Formula; Space group; Case; Method; Remark; Result
Co/Si-terminated CoSi2(110) with adsorbed CHCHCHCCH; -; -; rev-vdW-DF2; this method missed its lab check; energy of formation from CH4(g) and H2(g) 5.10 eV
carbon interstitial close to the amorphous HfO2/amorphous InGaZn4O7 interface; -; 6.0 Å into the amorphous InGaZn4O7 from interface 2, bonded to 3 O at charge +4; HISS; "one site in one model; shallow levels aren't counted; includes a wider rearrangement of the stack"; equilibrium charge state over the entire bandgap of amorphous InGaZn4O7 4 e
polar Pca2₁ phase of Hf0.5Zr0.5O2 with 12.5 cat.% Ce; -; film constrained in plane to the (111) net of the polar phase, biaxially strained by +2%, own lowest-energy orientation, alloy modeled by one Hf14Zr14Ce4O64 SQS; r2SCAN+rVV10; not checked against measurements; relative energy (polar Pca2_1 film = 0) 0.0 meV per formula unit
Sn-for-Si substitution at the (131) twin boundary of C54-TiSi2; -; solute density 1.37 per nm², axis labels chosen so that a < b < c; LAK + Landauer transport; "the same calculation in r2SCAN missed its lab check on pure metals' clean boundaries; may not be converged"; "excess specific resistance relative to the clean boundary -0.19 fΩ m²; specific resistance 1.72 fΩ m²; mean electron reflection probability 52.0 %; Landauer conductance per unit cross-sectional area 0.3017 ×10¹⁵ S/m²"
amorphous gallium zinc oxide with an atomic Ga:Zn ratio of 5:1; -; O atom (bonded to 3 Ga at 1.88 to 1.94 Å), non-defective cell, melt-quench realization 3; HSE06 on r2SCAN geometries; "such values missed their lab check; a learned potential made the glass"; ¹⁷O quadrupole coupling constant (C_Q) 5.70 MHz
gas-phase ligand-exchange reaction Ti(C2H5)F3 + Zn(C2H5)2 → Ti(C2H5)2F2 + Zn(C2H5)F; -; -; collision-limit rate theory on PW6B95-D3(BJ)//ωB97X-D3(BJ); "not checked against measurements; no saddle was found, and the real rate may be far lower"; "upper-bound log₁₀[k∞(100 °C)/(cm³ molec⁻¹ s⁻¹)] -21.9; upper-bound log₁₀[k∞(200 °C)/(cm³ molec⁻¹ s⁻¹)] -19.2; upper-bound log₁₀[k∞(300 °C)/(cm³ molec⁻¹ s⁻¹)] -17.5; upper-bound log₁₀[k∞(400 °C)/(cm³ molec⁻¹ s⁻¹)] -16.3"
m-WO3(001), clean surface; -; etch step CH3Cl(g) → CH3 (on 1 O) + Cl (on 1 W) (CH3Cl breaking its C-Cl bond), 1.08 nm² surface cell; HSE06-D3(BJ)//r2SCAN+rVV10; not checked against measurements; reaction energy referenced to the separated reactants -0.10 eV
sphalerite-type cadmium telluride; -; Ti_Cd defect, lowest-energy configuration for each charge state; r2SCAN; not checked against measurements; "relaxation volume ΔV_rel of the 0 charge state -2.6 Å³; rate of change of formation energy with (001) in-plane biaxial tensile strain at charge 0 4 meV/%; slope of defect formation energy vs. axial tensile strain, uniaxial stress in the [110] direction, q = 0 2 meV/%"
initially bare NiAl(110), after adsorbing 13.0 S per nm²; -; 0.92 nm² cell; r2SCAN+rVV10; "a rebuilt layer, which a real surface needn't reach; r2SCAN+rVV10's magnetism here may be an artefact"; N_broken (back bonds, per cell) 33
extra Rh atom in organosilicate glass (SiCOH) with CH2 as a quarter of its bridges; -; ground-state site in each structural model, averaged over models; r2SCAN; "not checked against measurements; the glass is a bond-switching model"; "(+/0) CTL above the VBM 1.99 eV; acceptor ionization energy (0/-) 3.40 eV"
4H-silicon carbide; P63mc, #186; B_Si-Sc_Si complex, 4H polytype, charge -1, Cs symmetry, local vibrational mode: the highest of 4, in a phonon gap; HSE06 at r2SCAN's lattice; its lab check passed, but had no case like this; harmonic frequency ω 728 cm^-1
Ir(111) with no preadsorbed species; -; "band of the in-plane vibration of H bonded to three Ir (the lower in wavenumber of 2 such; one mode per cell) at the reacting site before the step NMe2* + H* → HNMe2 (earlier: HNMe2 dissociates at a bond to H), cell area 1.0 nm²"; rev-vdW-DF2; not checked against measurements; integrated IR absorption intensity per cell, polarised along the surface normal 0.0 km/mol
clean (-111) facet of m-ZrO2; -; "band of the Mo-O stretch of O bonded to Mo and Zr (the lower in wavenumber of 2 such; one mode per cell) at the reacting site after the step MoO2Cl2 → MoO2Cl* + Cl*, cell area 1.3 nm²"; rev-vdW-DF2; the product may have lower forms; average interatomic distance in the bonds that stretch 1.769 Å
RuTi; Pm-3m; N trapped at a vacancy of Ti, N next to 1 Ru and 4 Ti, one Ru atom moved from its own site to a site of Ti; r2SCAN; -; "closest N-Ru contact 2.01 Å; closest N-Ti contact 2.02 Å; off-center displacement of N from the vacancy at the nearest ideal Ru site 1.32 Å"
diamond-cubic germanium; -; Ni_Ge defect, electrically neutral; PBEsol; "rough, as its electronic state depends on the k-points; the host's gap nearly or wholly closes in this functional; rough, as an atom is too loosely held to be harmonic; the force constants are rough"; stretching force constant between nickel and each of its 4 nearest germanium atoms 7.0 eV/Å²
oxidation of the SiF3-H Si-H bond by H2O2 in F⁻-containing aqueous solution; -; multi-step oxidation pathway, 3 extra explicit waters, 1 mol L⁻¹ pre-associated etchant; PBE0-D3(BJ)/SMD//B3LYP-D4; "this method missed its lab check; the change with temperature is unreliable"; decadic logarithm of the Eyring–Polanyi rate per bond in s⁻¹ at 80 °C with the pre-formed etchant complex at 1 mol dm⁻³ 2.8
COOH adsorbed on the Ru(10-15) surface with 1.8 preadsorbed Cp ligands per nm²; -; surface cell area 1.69 nm²; RPBE//rev-vdW-DF2; the same calculation in rev-vdW-DF2 missed its lab check on clean surfaces; E_f [H2O(g)/CH4(g)/H2(g) reference] 1.57 eV
BPSG oxide with atomic ratios B/Si = 3/14 and P/Si = 2/14 (simulation cell Si28B6P4O75); -; reaction Si-O + HCl → Si-Cl + H-O of one molecule with one Si-O bond, single site chosen for a low-energy product: bond length 1.6 Å, Si under attack bound to 4 O, departing O bound to 1 B and 1 Si with a bond angle of 140°; r2SCAN+rVV10; "the glass is a bond-switching model; rough, as the saddle's unstable mode wasn't resolved"; zero-point energy correction to the transition-state energy relative to the free gas and the empty glass 0.11 eV
gaseous TiCl3(OtBu); -; name: (tert-butoxo)trichlorotitanium; binary-encounter-Bethe (BEB) theory on G0W0 levels//ωB97X-D3(BJ); not checked against measurements; "electron-impact ionisation rate coefficient for Maxwellian electrons at kT = 2 eV 4e-16 m³/s; electron-impact ionisation rate coefficient for Maxwellian electrons at kT = 3 eV 4.1e-15 m³/s; electron-impact ionisation rate coefficient for Maxwellian electrons at kT = 5 eV 3.1e-14 m³/s; electron-impact ionisation rate coefficient for Maxwellian electrons at kT = 10 eV 1.7e-13 m³/s"
a-SiO2 functionalized with OH at 4.1 groups/nm²; -; "N atom (bonded to O and Si of the surface; accepting an H bond from O) of adsorbed atomic N, θ = 0.69 nm⁻²"; r2SCAN on r2SCAN+rVV10 geometries; "one small patch, and a learned potential made the glass; the surface is metastable, as it has a lower form; a bond of the surface opens"; "ground-state Bader charge of N -0.65 e; on-site spin magnetic moment μs of N (ground state, no core hole) 0.51 μB"
free-standing (101) slab of tetragonal (P42/nmc) ZrO2 with 6 cation layers; -; indexed on a 3.6 × 3.6 × 5.2 Å cell, with 2 H2O taken up on each face, doped with 1 Si for Zr per 45 Å² cell, dopants in the second cation layer; PBEsol on r2SCAN+rVV10 geometries; the same calculation in r2SCAN+rVV10 missed its lab check; energy change on moving Si from the middle of the film to this site (negative if favorable) -0.600 eV per Si
an O vacancy near the interface of amorphous Al2O3 on ZnO(11-20); -; 5.3 Å into the amorphous Al2O3 from interface 1, total charge 0, reaction: the O vacancy + H2 → 2 H on its cations; r2SCAN; "one path at one site in one model; not checked against measurements"; "initial-state energy relative to the isolated neutral site and gas-phase H2 0.37 eV; transition-state energy, ETS, with the bare neutral site and H2 in the gas phase as the energy zero 1.02 eV; formation energy of the final state from the neutral site and gas-phase H2 -0.78 eV"
boron nitride; -; N recoil, hexagonal BN structure, bonded to 3 B, 192-atom cell at 0 K, at r2SCAN+rVV10's lattice, kicked about 3° off [10-10], 57° from pointing at a bonded neighbour, on a line that passes 0.1 Å from the B atom 2.9 Å ahead; r2SCAN molecular dynamics; "not checked against measurements; from the kinematics of one head-on collision with a free atom"; "minimum incident H ion energy to transfer the threshold displacement energy (any surviving defect) 124 eV; minimum incident He ion energy to transfer the threshold displacement energy (any surviving defect) 45.0 eV; minimum incident B ion energy to transfer the threshold displacement energy (any surviving defect) 31.6 eV; minimum incident F ion energy to transfer the threshold displacement energy (any surviving defect) 31.8 eV; minimum incident Ar ion energy to transfer the threshold displacement energy (any surviving defect) 40.5 eV; minimum incident As ion energy to transfer the threshold displacement energy (any surviving defect) 58.6 eV"
solid Pb2(hmds)2(OiPr)2; -; P-1 molecular crystal with 1 formula unit in the primitive unit cell; r2SCAN-D4//rev-vdW-DF2; "the same calculation in rev-vdW-DF2 missed its lab check on differences between like compounds; melting and decomposition are ignored; this method overstates metal-organics' vapor pressures, on average over tenfold"; "base-10 logarithm of the vapor pressure in Pa at 25 °C -4.7; base-10 logarithm of the vapor pressure in Pa at 150 °C 2.0; base-10 logarithm of the vapor pressure in Pa at 200 °C 3.7; base-10 logarithm of the vapor pressure in Pa at 250 °C 5.1; subl. temp. (VP = 1 mmHg) 425 K"
added Zn atom in a-ZrSiO4; -; εF = Eg/2, referenced to the VBM; HSE06 on r2SCAN geometries; "not checked against measurements; a learned potential made the glass"; ground-state charge state 2 e
rhenium; P63/mmc, #194; vacancy-mediated migration of vanadium, replacing rhenium, with a rhenium-site vacancy as its partner; r2SCAN; -; "QTAIM charge of V in the ground-state configuration 1.08 e; magnetic moment of the vanadium atom in the minimum-energy configuration 0 μB; ΔV_rel (ground state) -5.6 Å³; minimum V-Re distance in the ground state 2.63 Å"
O vacancy with 2 of its neighboring O swapped for 2 N, near the a-SiO2/a-InGaZnO4 interface; -; d_int = 6.4 Å (in a-InGaZnO4, from interface #1); HSE06; "one site in one model; a metastable level; a nearby site is lower; a lower state of another sort isn't counted; the defect moves or rebonds away from this site; includes a wider rearrangement of the stack; this method missed its lab check"; defect level (+1/0) above EV of a-InGaZnO4 1.49 eV
MgZn3Se4; P-43m; interstitial P, an ordered alloy; r2SCAN; the guest may have taken a host atom's site; dNN(P–Se) at q = +3 2.29 Å
fluorinated anatase TiO2(101), with 10.3 F per nm²; -; reaction Ti* + 4 F* + 2 H2(g) → Ti vacancy + TiH2F2(g) + 2 HF(g) at a top Ti atom (originally bonded to 4 O and 2 F), 1.16 nm² cell; HSE06-D3(BJ)//r2SCAN+rVV10; r2SCAN+rVV10 missed its lab check on which materials etch; overall ΔE per removed atom 7.49 eV
rearranged a-Si3N4 + F + NH system; -; one impact of a neutral 15 eV Ar atom, incident at 0° to the surface normal, trajectory 1.77 Å from H (height 0.7 Å above the top) and 1.30 Å from a top-level N, 0 K slab; r2SCAN molecular dynamics; "one trajectory, not a mean; a learned potential made the glass"; "kinetic energy of the retained atoms at the end of the 261 fs run 4.69 eV; ΔPE at the last time step (261 fs) 3.60 eV; energy dissipated by the damping representing the surrounding solid by the end of the 261 fs run 4.59 eV"
dissociation of SiHCl3* into SiCl3* and H* on the Si-terminated (112) surface of tetragonal MoSi2 precovered with 16.9 Si/nm²; -; surface cell area 1.24 nm²; r2SCAN+rVV10//rev-vdW-DF2; "the same calculation in rev-vdW-DF2 missed its lab check on clean surfaces' barriers; the layer has a lower arrangement that the search missed; the surface itself rearranges; counts from the reactant's rearranged layer"; "saddle-point energy with respect to the gaseous reactant 0.04 eV; ΔΔE_TS (covered − clean, each vs. gas phase) -0.14 eV"
cobalt; P63/mmc, #194; under (11-20)[0001] shear, all other stress components relaxed; PBEsol; -; "ε⊥ (normal to the slip plane) at shear strain γ = 1.4% 0.0 %; ε⊥ (normal to the slip plane) at shear strain γ = 3.5% -0.1 %; ε⊥ (normal to the slip plane) at shear strain γ = 7% -0.2 %; ε⊥ (normal to the slip plane) at shear strain γ = 10.5% -0.6 %"